We ran DFT-PBEsol on Ag2PtH4 (space group I4/mmm, no. 139) and found that its electronic density of states near the Fermi level (within about 0.2 eV) is 0.049 states/eV per atom.